Formula; Case; Method; Remark; ¹¹⁵In NQCC (C_Q) [MHz]
underdense amorphous InGaZnO4 of density 5.53 g/cm³; "In atom (bonded to 5 O; 3.33 Å from the defect) at interstitial H (charge -1; as a hydroxyl; nearest metals In at 2.6 Å, In at 2.7 Å, In at 2.9 Å, Ga at 3.1 Å and In at 3.3 Å)"; HSE06 on r2SCAN geometries; "such values missed their lab check, which had only other elements; a learned potential made the glass; metals trap two of the electrons, and in HSE06 such forms are almost never as stable as charge +1"; -203